At the DFT (r2SCAN) level, He trapped at a vacancy of Ni in Ni3Si (Pm-3m) (He next to 8 Ni and 4 Si) (remark: not checked against measurements) shows a binding energy of interstitial helium to the vacancy excluding ZPE (positive for attraction) of 2.97 eV and a vacancy trapping energy of interstitial helium with zero-point correction (positive when trapping is favorable) of 2.97 eV.
According to DFT (r2SCAN), He trapped at a vacancy of Si in Ti5Si3 (P63/mcm) (He next to 2 Ti) (remark: not checked against measurements) has a binding energy of interstitial helium to the vacancy excluding ZPE (positive for attraction) of 0.96 eV and a vacancy trapping energy of interstitial helium with zero-point correction (positive when trapping is favorable) of 0.96 eV.
According to r2SCAN+rVV10 on rescaled r2SCAN geometries, He bound to a monovacancy in Pt (#225) (nearest neighbors of He: 12 Pt) (remark: not checked against measurements; run without spin, though r2SCAN would give the crystal moments) has a binding energy of interstitial helium to the vacancy excluding ZPE (positive for attraction) of 3.90 eV and a vacancy trap binding energy for the helium interstitial (attraction positive, r2SCAN ZPVE included) of 3.92 eV.